With r2SCAN, we obtain for Sc4AsS4 [C2/m] a ΘD (elastic) of 464.5 K. With PET-OMat-S (machine-learned potential), we obtain for monoclinic AgSnGe2Te4 [P2/m, #10] (+1.5% strain applied along the [010] axis) a mean atomic volume of 27.9 Å³ per atom. With r2SCAN+SOC, we obtain for Zr2B3 [Cmcm] (+2% uniaxial strain along [001], other dimensions held) a near-Fermi-level density of states (DOS, window half-width ≈ 0.2 eV) of 0.357 states/eV per atom. Calculations on trigonal SnB2O3F2 [P31m, #157] with LDA yield a directional harmonic mean hole mass ⟨1/mh*⟩⁻¹ of 1.596 m_e, a G_Hill of 68.06 GPa, a polycrystalline Young's modulus (Hill) of 165.1 GPa, a c11 of 269.3 GPa and a c12 of 75.01 GPa. With PET-OMAD-S (machine-learned potential), we obtain for monoclinic Zr2Ta2Ge3 [C2/m, #12] a minimum optical phonon frequency ω_min at the Γ point (imaginary modes negative) of 76.38 1/cm. Calculations on monoclinic Mg3Y2Co2 [C2/m, #12] with vdW-DF2 yield a mean atomic volume of 21.3 Å³ per atom. Calculations on rhombohedral W2Ru5 [R-3m, #166] with GAM yield a calculated bandgap of 0.00 eV. Calculations on orthorhombic calcium titanium oxide with HSE06 yield a calculated bandgap of 3.97 eV. As measured, it has a band gap of 3.5 eV (approximate value).